Computed values

[PBEsol] Cd2Zn4S5Se (space group R3m) (remark: without LO-TO splitting): highest phonon wavenumber at q = 0 (without LO–TO splitting) = 339 cm-1
[rVV10] Zr3S2Se4 (space group R3), at 1 GPa (remark: without LO-TO splitting): highest phonon wavenumber at q = 0 (without LO–TO splitting) = 293 cm-1
[r²SCAN] Hf6Ag5Au (space group Cmm2) (remark: without LO-TO splitting): highest phonon wavenumber at q = 0 (without LO–TO splitting) = 163 cm-1
[PET-OMAD-S (machine-learned potential)] SrSnS2 (space group P4/mmm) (remark: without LO-TO splitting): highest phonon wavenumber at q = 0 (without LO–TO splitting) = 232 cm-1
[HSE06] InAuO2 (space group P6_3/mmc) (remark: without LO-TO splitting): highest phonon wavenumber at q = 0 (without LO–TO splitting) = 684 cm-1
[PBEsol] Cs2CaCd2Se4 (space group C2/m), (010)-plane biaxial strain: -1% (remark: without LO-TO splitting): highest phonon wavenumber at q = 0 (without LO–TO splitting) = 214 cm-1
[PBEsol] BaY2O4 (space group Fd-3m), (110)-plane biaxial strain: +1.5% (remark: without LO-TO splitting): highest phonon wavenumber at q = 0 (without LO–TO splitting) = 546 cm-1
[r²SCAN] Mg2CdSc6In3 (space group C2/m), (100)-plane biaxial strain: +2.4% (remark: without LO-TO splitting): highest phonon wavenumber at q = 0 (without LO–TO splitting) = 286 cm-1
[r²SCAN] Rb2TlPO4 (space group I-42m) (remark: without LO-TO splitting): highest phonon wavenumber at q = 0 (without LO–TO splitting) = 975 cm-1
[MACE-MPA-0 (machine-learned potential)] Au2CuZn (space group P4/mmm) (remark: doubtful: it relaxed to a cell whose proportions differ from the given one's by over 8%; without LO-TO splitting): highest phonon wavenumber at q = 0 (without LO–TO splitting) = 154 cm-1
[PBEsol] Cd2Hg2ZnS5 (space group I-4m2), (001) biaxial strain, ε_∥ = -1.5%, ε_⊥ = 0 (remark: without LO-TO splitting): highest phonon wavenumber at q = 0 (without LO–TO splitting) = 305 cm-1
[PBEsol] SrFeIrP2 (space group I-4m2) (remark: without LO-TO splitting): highest phonon wavenumber at q = 0 (without LO–TO splitting) = 404 cm-1
[PET-OMat-S (machine-learned potential)] CuNi2InSb (space group P3m1) (remark: without LO-TO splitting): highest phonon wavenumber at q = 0 (without LO–TO splitting) = 249 cm-1
[PBEsol] Cs2As2TeSSe4 (space group P1) (remark: without LO-TO splitting): highest phonon wavenumber at q = 0 (without LO–TO splitting) = 289 cm-1
[PET-OMat-S (machine-learned potential)] MgIrGa (space group I4mm), (001)-plane biaxial strain: +1% (remark: without LO-TO splitting): highest phonon wavenumber at q = 0 (without LO–TO splitting) = 306 cm-1
[PBEsol] CSi3 (space group P-3m1) (remark: without LO-TO splitting): highest phonon wavenumber at q = 0 (without LO–TO splitting) = 735 cm-1
[r2SCAN+rVV10] RhBr3 (space group C2/m) (remark: without LO-TO splitting): highest phonon wavenumber at q = 0 (without LO–TO splitting) = 258 cm-1
[r²SCAN] LaAu2Zn2 (space group I4/mmm), +1% uniaxial strain along [001] (remark: without LO-TO splitting): highest phonon wavenumber at q = 0 (without LO–TO splitting) = 161 cm-1
[PET-OMAD-S (machine-learned potential)] CdHfZn4 (space group P6/mmm) (remark: without LO-TO splitting): highest phonon wavenumber at q = 0 (without LO–TO splitting) = 221 cm-1
[r²SCAN] In2Al2P3Sb (space group R3m), (11-20)-plane biaxial strain: +2% (remark: without LO-TO splitting): highest phonon wavenumber at q = 0 (without LO–TO splitting) = 420 cm-1
[MACE-MPA-0 (machine-learned potential)] LaCu2BiO2Se2 (space group P4mm), (100)-plane biaxial strain: +1% (remark: without LO-TO splitting): highest phonon wavenumber at q = 0 (without LO–TO splitting) = 374 cm-1
[PBEsol] GaAlNP (space group P3m1), uniaxial [11-20] strain of -2.25%, laterally clamped (remark: without LO-TO splitting): highest phonon wavenumber at q = 0 (without LO–TO splitting) = 713 cm-1
[PET-OMat-S (machine-learned potential)] ordered Mo1.5W0.5N (space group Pmm2), ε_[001] = -1%, uniaxial (remark: without LO-TO splitting): highest phonon wavenumber at q = 0 (without LO–TO splitting) = 569 cm-1
[PBEsol] AgAlTe2 (space group I-42d), (110)-plane biaxial strain: -0.8% (remark: without LO-TO splitting): highest phonon wavenumber at q = 0 (without LO–TO splitting) = 314 cm-1
[LDA] Ag2CdSiSe4 (space group I-42m) (remark: without LO-TO splitting): highest phonon wavenumber at q = 0 (without LO–TO splitting) = 412 cm-1
[PBEsol] TiSi2C3 (space group P3m1), at 15 GPa (remark: without LO-TO splitting): highest phonon wavenumber at q = 0 (without LO–TO splitting) = 937 cm-1
[r²SCAN] Sn7S2Se2Te3 (space group C2/m) (remark: without LO-TO splitting): highest phonon wavenumber at q = 0 (without LO–TO splitting) = 177 cm-1
[MACE-MPA-0 (machine-learned potential)] GePtO4 (space group P2/m) (remark: doubtful; without LO-TO splitting): highest phonon wavenumber at q = 0 (without LO–TO splitting) = 682 cm-1
[PBEsol] Co4ZrTaSi4 (space group Cmmm), (001)-plane biaxial strain: +1.6% (remark: without LO-TO splitting): highest phonon wavenumber at q = 0 (without LO–TO splitting) = 522 cm-1
[PET-MAD-S 1.6+D3(BJ) (machine-learned potential)] SrCu2Te2 (space group I4/mmm), ε_[100] = -1.2%, uniaxial (remark: without LO-TO splitting): highest phonon wavenumber at q = 0 (without LO–TO splitting) = 153 cm-1
[SevenNet-l3i5 (machine-learned potential)] Ti4InO2S (space group P-6m2) (remark: without LO-TO splitting): highest phonon wavenumber at q = 0 (without LO–TO splitting) = 516 cm-1
[HISS] VPbO2 (space group R-3m) (remark: without LO-TO splitting): highest phonon wavenumber at q = 0 (without LO–TO splitting) = 611 cm-1